Computed values

formula; symmetry; system; functional; average volume per atom [Å^3/atom]
CaAuAgGe2; I-4m2; -; SG4; 19.8
rhombohedral ordered Ga₀.₄Al₀.₆P₀.₄Sb₀.₆; No. 160; at 3 GPa; PBEsol; 24.2
Sc3In3Al2N8; P2/m; -1% uniaxial strain along [010]; r2SCAN; 11.1
monoclinic LaYPd₂; No. 6; -; optPBE-vdW; 24.3
Ti3MnFe2; P4/mmm; at 8 GPa; r2SCAN; 12.4
rhombohedral ordered Sc₀.₂Ga₀.₄Al₀.₄N; No. 160; -; PBEsol; 11.6
orthorhombic V₃Cu; No. 65; at 5 GPa; LDA; 11.9
monoclinic HfTaSi₂CGe₃; No. 8; -; MACE-MPA-0 (machine-learned potential); 18.1